Task: estimate the r²SCAN result for the C_As–Si_Ga complex in gallium monoarsenide (GaAs) (charge state 0) (remark: such values missed their lab check; one k-point can split like atoms by about 0.3 eV).
Answer: initial-state As 3d binding-energy shift from the perfect crystal (mean over 3 atoms 3.0 Å from the defect's centre) 0.28 eV, initial-state As 3d binding-energy shift from the perfect crystal (mean over 6 atoms 4.1 Å from the defect's centre) -0.06 eV and initial-state As 3d binding-energy shift from the perfect crystal (mean over 2 atoms 4.8 Å from the defect's centre) -0.07 eV